First-principles data

compound  symmetry  functional  result
Y3Sc2Mg  P4/mmm  DFT (r2SCAN)  ε1 at 633 nm 0.93; ε2 at 633 nm 13
CaPd2Ag4  I4/mmm  DFT (r2SCAN)  G 29.6 GPa; Young's modulus 80.9 GPa; Poisson's coefficient ν 0.36; crystallographic density Dx 8.78 g/cc; bulk modulus 99.6 GPa; universal anisotropy index A^U 1.4